With B3LYP, we obtain for Ba2OsBiO6 (R-3) (+1.5% uniaxial strain along [1-100]) (remark: not the ground state) a net magnetic moment μ of 0.30 μ_B/atom.

With HISS, we obtain for MoWOF₈ (Cm, monoclinic) a net magnetic moment μ of 0.18 μ_B/atom.

Calculations on Ti₃AuRh₂ (P4/mmm, tetragonal) with DFT-PBEsol yield a net magnetic moment μ of 0.04 μ_B/atom.

With AM05, we obtain for Cd₃MnSe₄ (R3m, rhombohedral) (remark: not the ground state) a net magnetic moment μ of 0.62 μ_B/atom.

Calculations on V₃InO₆ (R3, rhombohedral) with DFT-r2SCAN yield a net magnetic moment μ of 0.60 μ_B/atom.

With PBEsol+SOC, we obtain for VMo₂S₅Se (P3m1, trigonal) a net magnetic moment μ of 0.07 μ_B/atom.

Calculations on Bi₂CrAlO₆ (R3, rhombohedral) (in the Bi₂CrGaO₆ lattice) with DFT-r2SCAN yield a net magnetic moment μ of 0.30 μ_B/atom.

With mBEEF, we obtain for NiCoS₂ (P4̄m2, tetragonal) (under uniaxial strain of +0.5% in the [100] direction) a net magnetic moment μ of 0.06 μ_B/atom.

Calculations on MnZnGe (P4/nmm, tetragonal) with r2SCAN+SOC (remark: not the ground state) yield a net magnetic moment μ of 1.08 μ_B/atom.

With r2SCAN+SOC, we obtain for NbFeIr₆ (P6̄m2, hexagonal) (remark: not the ground state) a net magnetic moment μ of 0.42 μ_B/atom.

With DFT-PBEsol, we obtain for MnGe4 (Im-3m) a net magnetic moment μ of 0.54 μ_B/atom.

Calculations on NiZnF₄ (I4̄, tetragonal) with PBEsol+SOC yield a net magnetic moment μ of 0.33 μ_B/atom.

With DFT-r2SCAN, we obtain for CuNiO₂ (C2/m, monoclinic) (under biaxial strain of -0.5% in the (001) plane) (remark: doubtful) a net magnetic moment μ of 0.25 μ_B/atom.

With DFT-HSE06, we obtain for DyZr₂N₃ (P3̄m1, trigonal) a net magnetic moment μ of 0.79 μ_B/atom.

Calculations on Sc₅FeSe₆ (P3̄1m, trigonal) with DFT-r2SCAN (remark: not the ground state) yield a net magnetic moment μ of 0.19 μ_B/atom.

Calculations on Ruddlesden-Popper Sr₂MnO₄ (under biaxial strain of +1.2% in the (100) plane) with DFT-r2SCAN (remark: not the ground state) yield a net magnetic moment μ of 0.43 μ_B/atom.

Calculations on FrFeF₆ (R3̄, rhombohedral) with DFT-PBEsol yield a net magnetic moment μ of 0.38 μ_B/atom.

With DFT-HSE06, we obtain for PtNi₄ (I4/m, tetragonal) (under uniaxial strain of -3% in the [110] direction) a net magnetic moment μ of 0.79 μ_B/atom.

Calculations on Fe₂Co₃Pd (P4mm, tetragonal) (in the Fe₂Co₃Ni lattice) with r2SCAN+rVV10 yield a net magnetic moment μ of 1.86 μ_B/atom.

With SCAN+rVV10, we obtain for MnZn₃Te₄ (P4̄2m, tetragonal) a net magnetic moment μ of 0.00 μ_B/atom.

With DFT-HSE06, we obtain for CoNbVO₆ (P1, triclinic) a net magnetic moment μ of 0.33 μ_B/atom.

Calculations on Co2RuSn (Fm-3m) with HSE12s yield a net magnetic moment μ of 1.54 μ_B/atom.

Calculations on MnVCo₆Al₄ (I4/mmm, tetragonal) with DFT-PBEsol yield a net magnetic moment μ of 0.52 μ_B/atom.

With DFT-r2SCAN, we obtain for Na₂Fe₂OSe₂ (I4/mmm, tetragonal) a net magnetic moment μ of 1.14 μ_B/atom.